According to r2SCAN+rVV10, Al substituting for Co in HfCoSi in Pnma (1 in 8) has a substitution energy of 0.74 eV.

At the HSE06 hybrid DFT level, a S atom occupying an O lattice site (site 4 of 6) in P2WO8 in P-1 (1 in 32) (remark: doubtful: it includes the strain energy of another functional's geometry) shows a substitution energy of 3.75 eV.

At the HSE06 hybrid DFT level, Ga substituting for Ge in TiCoGe in Pnma (1 in 8) shows a substitution energy of 0.59 eV.

At the r2SCAN+D3(BJ) level, a S atom occupying an O lattice site (6-fold site) in Cs2CaCd2O4 in C2/m (1 in 12) shows a substitution energy of 1.11 eV.

According to r2SCAN+SOC, a Ge atom occupying a Si lattice site in Y2Pd5Si2 in P4/mmm (1 in 8) (remark: doubtful: it includes the strain energy of another functional's geometry) has a substitution energy of 0.43 eV.

At the DFT (PBEsol) level, a La atom occupying an Y lattice site (next to 8 Mg and 6 Y) in SrMg5Y4 in P4/mmm (1 in 16) shows a substitution energy of 0.06 eV.

At the r2SCAN meta-GGA level, a Ga atom occupying a Zn lattice site in Zn2HfO4 in C2/m (1 in 10) shows a substitution energy of 1.22 eV.

According to MACE-MPA-0 (machine-learned potential), Sb substituting for Se (site 1 of 3) in CdHgSeTe in P3m1 (1 in 9) has a substitution energy of 0.94 eV.

According to GAM, a P atom occupying a S lattice site (site 3 of 3) in W3MoS3Te5 in P1 (1 in 6) (remark: doubtful: it includes the strain energy of another functional's geometry) has a substitution energy of 1.15 eV.

According to HSE06 hybrid DFT, an Al atom occupying a B lattice site in CuBO2 in I-42d (1 in 10) (remark: doubtful: it includes the strain energy of another functional's geometry) has a substitution energy of -1.64 eV.

At the MS-B86bl level, a Li atom occupying a Pb lattice site in PbO2 in Pnma (1 in 8) (remark: doubtful: it includes the strain energy of another functional's geometry) shows a substitution energy of 3.52 eV.

At the r2SCAN meta-GGA level, a K atom occupying an Ag lattice site in AgHg2BSe4 in I-4 (1 in 4) shows a substitution energy of -0.93 eV.

At the HSE06 hybrid DFT level, S substituting for O in UOTe in P4/nmm (1 in 8) (remark: doubtful: it includes the strain energy of another functional's geometry) shows a substitution energy of 4.10 eV.

At the DFT (PBEsol) level, a Ba atom occupying a La lattice site in CaLa2CoBi in P2/m (1 in 12) shows a substitution energy of 0.54 eV.

According to r2SCAN meta-GGA, a Sn atom occupying a Ge lattice site (8-fold site) in HfGe2 in C2/c (1 in 20) has a substitution energy of 0.57 eV.

At the rev-vdW-DF2 level, an In atom occupying a Sn lattice site (site 1 of 2) in Pb2Sn4S3Se3 in P2/m (1 in 8) (remark: doubtful: it includes the strain energy of another functional's geometry) shows a substitution energy of 0.30 eV.

At the PET-MAD-S 1.6 (machine-learned potential) level, Au substituting for Cu in SrCuGe in P213 (1 in 8) shows a substitution energy of -0.66 eV.

At the DFT (PBEsol) level, an Al atom occupying a Mg lattice site (next to 3 Se and 1 Te) in Mg2Cd4Se5Te in P3m1 (1 in 8) shows a substitution energy of 1.79 eV.

At the DFT (PBEsol) level, Sn substituting for Zn in Mg6ZnAl in C2/m (1 in 4) (remark: doubtful) shows a substitution energy of -0.21 eV.

At the r2SCAN+rVV10 level, a Ni atom occupying a Co lattice site (6-fold site) in Co2Al5 in P6_3/mmc (1 in 8) shows a substitution energy of -0.23 eV.

According to r2SCAN meta-GGA, a Ga atom occupying a Sn lattice site (next to 4 S and 2 Te) in Sn3PtS6Te2 in Cm (1 in 12) has a substitution energy of 0.12 eV.

At the SevenNet-l3i5 (machine-learned potential) level, a Cu atom occupying a Ge lattice site (site 3 of 3) in CaGe2O5 in P-1 (1 in 8) shows a substitution energy of 5.61 eV.

At the DFT-LDA level, an In atom occupying a Ti lattice site in ZnTiN2 in Pna2_1 (1 in 8) (remark: doubtful: it includes the strain energy of another functional's geometry) shows a substitution energy of 5.49 eV.

According to DFT (PBEsol), a Li atom occupying an Ag lattice site in BaAgTeF in P4/nmm (1 in 8) has a substitution energy of -1.52 eV.

According to r2SCAN+SOC, Ca substituting for Ru in RuB2 in Pmmn (1 in 8) (remark: doubtful: it includes the strain energy of another functional's geometry) has a substitution energy of 4.58 eV.

According to r2SCAN+D3(BJ), a S atom occupying an O lattice site (site 2 of 2) in LiC2HO2 in P-1 (1 in 16) (remark: doubtful: the cell isn't fully relaxed) has a substitution energy of 3.02 eV.

At the SG4 level, a Li atom occupying a Pb lattice site (site 2 of 3) in Pb3SnS4 in P2_1/m (1 in 12) (remark: doubtful) shows a substitution energy of -0.74 eV.

According to r2SCAN meta-GGA, Zr substituting for Nb (site 1 of 2) in Nb4ZnAlC2 in P-6m2 (1 in 16) has a substitution energy of -0.40 eV.

According to r2SCAN meta-GGA, a Sb atom occupying a Cd lattice site in SnCdSe2 in P4/mmm (1 in 8) has a substitution energy of 1.51 eV.

According to SevenNet-0 (machine-learned potential), Ag substituting for Cu in PtPd6Cu in P4/mmm (1 in 4) has a substitution energy of 0.29 eV.

According to GAM, Na substituting for Ba (12-fold site) in Ba3Ti4O9 in R-3m (1 in 6) (remark: doubtful: it includes the strain energy of another functional's geometry) has a substitution energy of 0.81 eV.

At the DFT (PBEsol) level, a Se atom occupying an O lattice site (3-fold site) in HfNb3O6 in R-3 (1 in 24) (remark: doubtful: two programs disagree under PBEsol) shows a substitution energy of 4.66 eV.